formula  space group  system  functional  remark  (4-/3-) thermodynamic transition level above the valence band edge [eV]  (4-/3-) thermodynamic transition level below the conduction band edge [eV]
monoclinic HfO2  P21/c, No. 14  Pd-on-Hf substitution (Pd_Hf), spin state with total moment 1 μB for defect charge -3 and 0 μB for defect charge -4  HISS  it has rearranged away from the named sites; this method missed its lab check  5.79  0.79